Calculations on ordered CdSn0.5Ge0.5P2 [I-4, no. 82] with r2SCAN shifted to the HSE06 gap yield a static refractive index n(0) of 3.17, an electronic dielectric constant of 10.1, an index of refraction at 589 nm of 3.77, a long-wavelength refractive-index anisotropy of 0.017, a birefringence at 589 nm of 0.044 and an absorption threshold for vertical transitions at α = 1 μm⁻¹ of 1.55 eV.
With r2SCAN+U+rVV10 shifted to the HSE06 gap, we obtain for CoS2O6F2 [P-3] a static refractive index n(0) of 1.57, an electronic dielectric constant of 2.46, an index of refraction at 589 nm of 1.58, a long-wavelength refractive-index anisotropy of 0.069, a birefringence at 589 nm of 0.073 and a νd of 72.
Calculations on Ba2LaF7 [P21/c, no. 14] with r2SCAN shifted to the HSE06 gap yield a static refractive index n(0) of 1.56, an electronic dielectric constant of 2.42, an index of refraction at 589 nm of 1.57, a long-wavelength refractive-index anisotropy of 0.022, a birefringence at 589 nm of 0.023 and a νd of 95.
Calculations on HfGeSe4 [Cmc21, no. 36] with r2SCAN+rVV10 shifted to the HSE06 gap yield a static refractive index n(0) of 3.01, an electronic dielectric constant of 9.07, an index of refraction at 589 nm of 3.45, a long-wavelength refractive-index anisotropy of 0.344, a birefringence at 589 nm of 0.637 and an absorption threshold for vertical transitions at α = 1 μm⁻¹ of 1.69 eV.
With r2SCAN+rVV10 shifted to the HSE06 gap, we obtain for Rb2Y2PaS6 [C2/m, no. 12] a static refractive index n(0) of 2.09, an electronic dielectric constant of 4.38, an index of refraction at 589 nm of 2.40, a long-wavelength refractive-index anisotropy of 0.163, a birefringence at 589 nm of 0.496 and an absorption threshold for vertical transitions at α = 1 μm⁻¹ of 2.02 eV.
Calculations on CaYCuS3 [Pnma, no. 62] with r2SCAN shifted to the HSE06 gap yield a static refractive index n(0) of 2.57, an electronic dielectric constant of 6.61, an index of refraction at 589 nm of 2.81, a long-wavelength refractive-index anisotropy of 0.017, a birefringence at 589 nm of 0.103 and an absorption threshold for vertical transitions at α = 1 μm⁻¹ of 2.27 eV.
Calculations on MnB2S4O16 [P21/c, no. 14] with r2SCAN+U shifted to the HSE06 gap yield a static refractive index n(0) of 1.59, an electronic dielectric constant of 2.51, an index of refraction at 589 nm of 1.60, a long-wavelength refractive-index anisotropy of 0.027, a birefringence at 589 nm of 0.028 and a νd of 81.
With r2SCAN shifted to the HSE06 gap, we obtain for Y6AgGe2S14 [P1, no. 1] a static refractive index n(0) of 2.85, an electronic dielectric constant of 8.15, an index of refraction at 589 nm of 2.73, a long-wavelength refractive-index anisotropy of 0.274, a birefringence at 589 nm of 0.131 and an absorption threshold for vertical transitions at α = 1 μm⁻¹ of 0.84 eV.
With r2SCAN shifted to the HSE06 gap, we obtain for CsGaHP3O10 [Pca21, no. 29] a static refractive index n(0) of 1.55, an electronic dielectric constant of 2.41, an index of refraction at 589 nm of 1.56, a long-wavelength refractive-index anisotropy of 0.004, a birefringence at 589 nm of 0.004 and a νd of 81.
Calculations on TlPu(CO3)2 [C2/c, no. 15] with r2SCAN shifted to the HSE06 gap yield a static refractive index n(0) of 1.76, an electronic dielectric constant of 3.11, an index of refraction at 589 nm of 1.79, a long-wavelength refractive-index anisotropy of 0.117, a birefringence at 589 nm of 0.124 and a νd of 45.
With r2SCAN shifted to the HSE06 gap, we obtain for Tl2Ag2MnO6 [C2/m, no. 12] a static refractive index n(0) of 2.42, an electronic dielectric constant of 5.84, an index of refraction at 589 nm of 2.67, a long-wavelength refractive-index anisotropy of 0.201, a birefringence at 589 nm of 0.308 and an absorption threshold for vertical transitions at α = 1 μm⁻¹ of 2.21 eV.
Calculations on Rb2CoF6 [Fm-3m, no. 225] with r2SCAN+U shifted to the HSE06 gap yield a static refractive index n(0) of 1.57, an electronic dielectric constant of 2.45, an index of refraction at 589 nm of 1.59, a νd of 29, an absorption threshold for vertical transitions at α = 1 μm⁻¹ of 4.08 eV and a theoretical absorption edge offset above Eg of 0.11 eV.